Computed values

According to rev-vdW-DF2, the reaction CH3O* → CH3* + O* on Mo/N-terminated β-Mo2N(001) (remark: not checked against measurements) has an energy change of the surface reaction, each species adsorbed on its own of -0.66 eV. According to one-shot HSE06 on r2SCAN+rVV10 orbitals and geometries, a substrate-free HfO2 film with a thickness of 6 cation layers, cut parallel to the (001) plane of the polar Pca21 crystal (polar axis along c, 2 H2O adsorbed on each surface and 1 H⁺ transferred from the positive to the negative surface per 26 Å² cell) (remark: not checked against measurements; sensitive to the arrangement of H; the k-mesh can miss a band edge) has a surface ionization energy at the positive end of the polarization of 6.80 eV, an ionization energy of the negative polar surface of 6.03 eV, an electron affinity of the positive polar surface of 1.41 eV, an electron affinity E_vac − EC on the side with negative bound polarization charge of 0.65 eV and a calculated electronic band gap (counting any surface states) of 5.4 eV.